First-principles data

A C atom (bonded to 3 C and N; C-C 1.52 to 1.53 Å, C-N 1.55 Å) of intact adsorbed SiH2(NHtBu)2 on bare (100)-oriented silicon surface with asymmetric dimers in a primitive (2×2) pattern (coverage = 0.42/nm2) was studied in r²SCAN on r²SCAN+rVV10 geometries (remark: at best metastable, as a reacted form is lower), where its Bader atomic charge q(C) in the electronic ground state equals 0.28 e, its Bader charge of C with the core hole (hole charge included) equals -0.73 e and its Bader electrons gained by the adsorbate upon core-hole creation (overestimates the charge transfer) equals 0.24.